DFT results

compound	symmetry	system	method	limiting barrier from rutile TiO2 by HSE06 [eV]	barrier for holes from rutile TiO2 by HSE06 [eV]	barrier for electrons from rutile TiO2 by HSE06 at the most stable face [eV]
WMoS<sub>4</sub>	Pc	(100) surface plane	band alignment (HSE06, as a correction to r²SCAN+rVV10)	-2.75	-2.75	0.84